binary-encounter-Bethe (BEB) theory on G0W0 levels//ωB97X-D3(BJ) gives gaseous SeCl(OEt) (name: chloro(ethoxo)selenium) (remark: not checked against measurements) an electron energy at the ionization cross section maximum of 72 eV. binary-encounter-Bethe (BEB) theory on G0W0 levels//ωB97X-D3(BJ) predicts that gaseous PHEt (name: ethylhydridophosphorus) (remark: not checked against measurements) has an electron energy at the ionization cross section maximum of 65 eV. binary-encounter-Bethe (BEB) theory on G0W0 levels//ωB97X-D3(BJ) gives gaseous SiMe2(OEt) (name: ethoxodimethylsilicon) (remark: not checked against measurements) an electron energy at the ionization cross section maximum of 72 eV. binary-encounter-Bethe (BEB) theory on G0W0 levels//ωB97X-D3(BJ) gives gaseous GeMeF (name: fluoro(methyl)germanium) (remark: not checked against measurements) an electron energy at the ionization cross section maximum of 76 eV.